Be2AlGe2N5 [C222_1, #20] was studied in r²SCAN, where its density ρ equals 4.57 g cm⁻³, its energy above the convex hull of competing phases equals 20 meV per atom and its atomisation energy per atom equals 5.21 eV atom⁻¹.
Within r²SCAN, Sr2RuIO6 [P-1, #2] is found to have a density ρ of 5.35 g cm⁻³, an energy above the convex hull of competing phases of 42 meV per atom, an atomisation energy per atom of 4.66 eV atom⁻¹ and an electronic density of states at the Fermi level N(EF) of 0.10 per eV per atom.
Zn3GaN3 [R3m] was studied in r²SCAN, where its density ρ equals 6.30 g cm⁻³, its energy above the convex hull of competing phases equals 47 meV per atom, its atomisation energy per atom equals 3.25 eV atom⁻¹ and its electronic density of states at the Fermi level N(EF) equals 0.00 per eV per atom.
In experiments on Cu2Te (hexagonal, P6/mmm), the density is 7.27 g/cm³. In experiments on Cu2Te (phase not stated), the cohesive energy is 3.18 eV per atom (heats of formation). Cu2Te [Fm-3m] was studied in r²SCAN+rVV10, where its density ρ equals 7.51 g cm⁻³ and its atomisation energy per atom equals 3.48 eV atom⁻¹.
Within r²SCAN, Y2Cr3Sn5 [P4/mnc, #128] is found to have a density ρ of 6.75 g cm⁻³, an energy above the convex hull of competing phases of 123 meV per atom, an atomisation energy per atom of 3.76 eV atom⁻¹ and an electronic density of states at the Fermi level N(EF) of 0.42 per eV per atom.
Co2HfSnO6 [Pna2_1, #33] was studied in r²SCAN+U+rVV10, where its density ρ equals 7.13 g cm⁻³ and its energy above the convex hull of competing phases equals 76 meV per atom.
Ta2MoN5 [Cmcm, #63] was studied in r²SCAN, where its density ρ equals 8.73 g cm⁻³, its energy above the convex hull of competing phases equals 139 meV per atom, its atomisation energy per atom equals 6.56 eV atom⁻¹ and its electronic density of states at the Fermi level N(EF) equals 0.23 per eV per atom.
Within r²SCAN, W3SiN5 [P321] is found to have a density ρ of 11.10 g cm⁻³, an energy above the convex hull of competing phases of 40 meV per atom, an atomisation energy per atom of 6.54 eV atom⁻¹ and an electronic density of states at the Fermi level N(EF) of 0.10 per eV per atom.
Within r²SCAN, Sc2Mn5 [C2, #5] is found to have a density ρ of 5.24 g cm⁻³, an energy above the convex hull of competing phases of 37 meV per atom, an atomisation energy per atom of 3.54 eV atom⁻¹ and an electronic density of states at the Fermi level N(EF) of 0.80 per eV per atom.
CoIr [P4/mmm, #123] was studied in r²SCAN, where its density ρ equals 16.51 g cm⁻³, its atomisation energy per atom equals 5.86 eV atom⁻¹ and its electronic density of states at the Fermi level N(EF) equals 0.964 per eV per atom.
Within r²SCAN+rVV10, PdScAlTe5 [P-3m1, #164] is found to have a density ρ of 5.96 g cm⁻³, an energy above the convex hull of competing phases of 16 meV per atom, an atomisation energy per atom of 3.85 eV atom⁻¹ and an electronic density of states at the Fermi level N(EF) of 0.18 per eV per atom.
LaGaAl [P6/mmm, #191] was studied in r²SCAN, where its density ρ equals 5.27 g cm⁻³, its energy above the convex hull of competing phases equals 34 meV per atom, its atomisation energy per atom equals 4.12 eV atom⁻¹ and its electronic density of states at the Fermi level N(EF) equals 0.49 per eV per atom.
Within r²SCAN+rVV10, VSe5 [Cmcm, #63] is found to have a density ρ of 5.17 g cm⁻³, an energy above the convex hull of competing phases of 15 meV per atom, an atomisation energy per atom of 3.49 eV atom⁻¹ and an electronic density of states at the Fermi level N(EF) of 0.02 per eV per atom.
Within r²SCAN, CoAl2 [Fm-3m, #225] is found to have a density ρ of 4.24 g cm⁻³, an atomisation energy per atom of 4.16 eV atom⁻¹ and an electronic density of states at the Fermi level N(EF) of 0.627 per eV per atom.
Within r²SCAN+U, Fe2W2O9 [C2/c, #15] is found to have a density ρ of 6.98 g cm⁻³ and an energy above the convex hull of competing phases of 35 meV per atom.
Within r²SCAN, BaSr3Pt5 [Pmc21] is found to have a density ρ of 9.80 g cm⁻³, an energy above the convex hull of competing phases of 103 meV per atom, an atomisation energy per atom of 4.80 eV atom⁻¹ and an electronic density of states at the Fermi level N(EF) of 0.35 per eV per atom.
Within r²SCAN+U, Cu5MnRh6O13 [P-6m2, #187] is found to have a density ρ of 6.85 g cm⁻³ and an energy above the convex hull of competing phases of 26 meV per atom.
perovskite lanthanum indate was studied in r²SCAN, where its density ρ equals 7.12 g cm⁻³, its energy above the convex hull of competing phases equals -31 meV per atom and its atomisation energy per atom equals 5.77 eV atom⁻¹.
Within r²SCAN+rVV10, Be3Sb2P4 [P2_1/m, #11] is found to have a density ρ of 3.73 g cm⁻³, an energy above the convex hull of competing phases of 61 meV per atom and an atomisation energy per atom of 3.72 eV atom⁻¹.
Within r²SCAN, Ta2VO6 [Pbcn] is found to have a density ρ of 8.17 g cm⁻³, an energy above the convex hull of competing phases of 16 meV per atom and an atomisation energy per atom of 7.14 eV atom⁻¹.
Within r²SCAN, SrAg2F8 [P4/mcc, #124] is found to have a density ρ of 4.19 g cm⁻³, an energy above the convex hull of competing phases of -48 meV per atom and an atomisation energy per atom of 3.35 eV atom⁻¹.
Sc6Ir16Si7 [Fm-3m, #225] was studied in r²SCAN, where its density ρ equals 13.56 g cm⁻³, its energy above the convex hull of competing phases equals 81 meV per atom, its atomisation energy per atom equals 6.77 eV atom⁻¹ and its electronic density of states at the Fermi level N(EF) equals 0.39 per eV per atom.
V2MoO8 [P2_1/m, #11] was studied in r²SCAN+rVV10, where its density ρ equals 3.62 g cm⁻³, its energy above the convex hull of competing phases equals 48 meV per atom and its atomisation energy per atom equals 5.82 eV atom⁻¹.
V4CoGa3 [P-4m2, #115] was studied in r²SCAN, where its density ρ equals 7.24 g cm⁻³, its energy above the convex hull of competing phases equals 78 meV per atom, its atomisation energy per atom equals 4.21 eV atom⁻¹ and its electronic density of states at the Fermi level N(EF) equals 0.73 per eV per atom.
In experiments on ZnCr2S4 (Fd-3m), the density is 4.04 g/cm³ (kalininite). spinel ZnCr2S4 [Fd-3m] was studied in r²SCAN, where its density ρ equals 3.95 g cm⁻³, its energy above the convex hull of competing phases equals -46 meV per atom and its atomisation energy per atom equals 3.97 eV atom⁻¹.
Sc3ZrN [P-3m1, #164] was studied in r²SCAN, where its density ρ equals 4.17 g cm⁻³, its energy above the convex hull of competing phases equals 19 meV per atom, its atomisation energy per atom equals 5.38 eV atom⁻¹ and its electronic density of states at the Fermi level N(EF) equals 0.57 per eV per atom.
Experimentally, CuGaS2 (I-42d) has a density of 4.35 g/cm³ (gallite, calculated from X-ray cell). Within r²SCAN, chalcopyrite copper gallium sulfide is found to have a density ρ of 4.41 g cm⁻³, an energy above the convex hull of competing phases of -68 meV per atom and an atomisation energy per atom of 3.87 eV atom⁻¹.
CoPt2Te4 [P3m1, #156] (no spin) was studied in r²SCAN+rVV10, where its density ρ equals 9.94 g cm⁻³, its atomisation energy per atom equals 4.15 eV atom⁻¹ and its electronic density of states at the Fermi level N(EF) equals 0.768 per eV per atom.
V2Cr2Si [R-3m, #166] was studied in r²SCAN, where its density ρ equals 6.18 g cm⁻³, its atomisation energy per atom equals 4.49 eV atom⁻¹ and its electronic density of states at the Fermi level N(EF) equals 0.368 per eV per atom.
Within r²SCAN+rVV10, Sn2SiO4 [P2] is found to have a density ρ of 5.14 g cm⁻³, an energy above the convex hull of competing phases of 37 meV per atom and an atomisation energy per atom of 5.42 eV atom⁻¹.
BiSc3Te6 [C2/m] was studied in r²SCAN+rVV10, where its density ρ equals 5.72 g cm⁻³, its energy above the convex hull of competing phases equals 54 meV per atom and its atomisation energy per atom equals 4.12 eV atom⁻¹.
MnCo2Ir [P4/mmm] was studied in r²SCAN, where its density ρ equals 11.90 g cm⁻³, its energy above the convex hull of competing phases equals 73 meV per atom, its atomisation energy per atom equals 5.11 eV atom⁻¹ and its electronic density of states at the Fermi level N(EF) equals 0.44 per eV per atom.